Calculated properties

According to DFT-PBE, rhombohedral GaScO3 (R-3) has a volume per atom of 11.1 Å³/atom. At the MACE-MPA-0 (machine-learned potential) level, a neutral Ga-on-Al antisite in Al3GaN4 (Pm-3m) (32-atom cell, from the pure elements) shows an E_f of 2.54 eV.